Simulation summary

mTASK predicts that monoclinic SnGe$_2$Se$_6$ (C2/c, #15) has a calculated VBM–CBM gap of 2.29 eV.